[RPBE//rev-vdW-DF2] H-elimination step cyclo[CCHCHCHCH]* → cyclo[CCCHCHCH]* + H* on an Mo(111) slab (remark: not checked against measurements): reaction energy (each species adsorbed separately) = -0.52 eV
[ωB97M-V//r2SCAN+rVV10] amorphous Si3N4 with 4.3×10¹⁴ cm⁻² NH2 and 4.3×10¹⁴ cm⁻² NH, reaction N-H* + Ru(tmm)(CO)3 → N-Ru(CO)3(tmm·H)* (Ru(tmm)(CO)3 = tricarbonyl(trimethylenemethane)ruthenium) at a full inhibitor layer of butylamine (bound by BuNH2 → C4H11N*; 1.7 per nm²), less one molecule per cell,, surface cell area 1.16 nm² (remark: not checked against measurements; its edge-sharing tetrahedra may be unusually reactive; one patch of a glass that a learned potential made; the slab has a lower form): reaction energy (from the separated reactants to the adsorbed products) = -0.12 eV
[optB88-vdW//rev-vdW-DF2] the reaction CHCHCCO* → CHCHC* + CO* on Ir(111) (remark: not checked against measurements): reaction energy (each species adsorbed separately) = -0.89 eV
[RPBE//rev-vdW-DF2] reaction RuCl* → Ru* + Cl* on Ru/Si-terminated CsCl-type RuSi(110) (remark: this method puts whole depositions too far uphill): reaction energy (each species adsorbed separately) = 0.95 eV
[optB88-vdW//rev-vdW-DF2] Langmuir–Hinshelwood step Zn(C2H5)(a) + H(a) → Zn(a) + C2H6(a) on the (0001) face of Co (remark: this method puts whole depositions too far uphill): reaction energy (each species adsorbed separately) = -0.10 eV
[optB88-vdW//r2SCAN+rVV10] a-SiO2 with an OH site density of 4.1 sites/nm², reaction O-H* + HfCp2Cl2 → O-Hf(C5H5)2Cl* + HCl (HfCp2Cl2 = dichlorobis(cyclopentadienyl)hafnium) at a full inhibitor layer of acetic acid (bound by AcOH + OH* → C2H3O2* + H2O; 3.4 per nm²), surface cell area 1.45 nm² (remark: not checked against measurements; a spectator ligand has slipped on or left its metal; one patch of a glass that a learned potential made; the slab has a lower form): reaction energy (from the separated reactants to the adsorbed products) = 0.68 eV, reaction energy (from the separated reactants to the separated products) = 1.06 eV
[r2SCAN+rVV10//rev-vdW-DF2] reaction Al(C2H5)2(Cp)* → Al(C2H5)2* + (Cp)* on Al/Rh-terminated RhAl(110) (remark: this method puts whole depositions too far uphill): reaction energy (each species adsorbed separately) = 0.19 eV
[RPBE//rev-vdW-DF2] dissociation step *CCHCHCCHC → *CCHCHC + *CHC on the (111) facet of Rh (remark: not checked against measurements): reaction energy (each species adsorbed separately) = 0.28 eV
[rev-vdW-DF2] dissociation of adsorbed CH3CCH into CH2CCH* and H* on Si-terminated CoSi2(111) (remark: not checked against measurements): reaction energy (each species adsorbed separately) = 0.61 eV
[RPBE//rev-vdW-DF2] CF2CO* → CFCO* + F* on Ru(0001) (remark: not checked against measurements): reaction energy (each species adsorbed separately) = -0.68 eV
[optB88-vdW//r2SCAN+rVV10] amorphous MoO3 with 4.1 OH per nm² (a model of molybdenum's native oxide), reaction Ru(tmm)(CO)3 → Ru(tmm)(CO)2* + CO (Ru(tmm)(CO)3 = tricarbonyl(trimethylenemethane)ruthenium) at a full inhibitor layer of (dimethylamino)trimethylsilane (bound by SiMe3(NMe2) + H* → SiC3H9* + C2H7N; 2.7 per nm²), less one molecule per cell,, 1.46 nm² cell (remark: not checked against measurements; one patch of a glass that a learned potential made): reaction energy (from the separated reactants to the adsorbed products) = 0.08 eV, reaction energy (from the separated reactants to the separated products) = 0.31 eV
[r2SCAN+rVV10] amorphous Al2O3 with 7.2 OH per nm², reaction benzaldehyde → benzaldehyde* (bound by its C and its O), 1.11 nm² cell (remark: not checked against measurements; one patch of a glass that a learned potential made; the product is barely a minimum; the slab has a lower form): reaction energy (from the separated reactants to the adsorbed products) = -0.33 eV